Calculated properties

r²SCAN run on CuAl2 [I4/mcm], Mn-O pair (Mn on Cu's site and interstitial O), θ phase structure, 96-site supercell, 3.12 Å apart, sharing 2 host neighbours, O beside 4 Al finished: d_min(O-Al) = 1.91 Å